DFT results

formula; system; theory; remark; ground-state QTAIM charge of N [e]; Bader charge on core-ionised N, counting the hole's positive charge [e]
GaN(10-10) slab with each top Ga terminated by a single NH2 and each top N by a single H; "surface N atom (bonded to 3 H and Ga; donating an H bond to F, donating an H bond to N; 0.1 Å above the adsorbate-free surface's top heavy atom) beside reacted HF (split into F (with no bond to the surface) and H (on N)), adsorbate coverage of 1.01 per nm²"; r2SCAN on r2SCAN+rVV10 geometries; other products may be lower; -1.39; -1.36
bare (10-10) face of AlN; "surface N atom (bonded to 4 Al; 0.1 Å below the adsorbate-free surface's top heavy atom) beside intact adsorbed W(CO)6, adsorbate coverage of 1.08 per nm²"; r2SCAN on r2SCAN+rVV10 geometries; "at best metastable, as a reacted form is lower; a bond of the surface opens"; -2.39; -1.75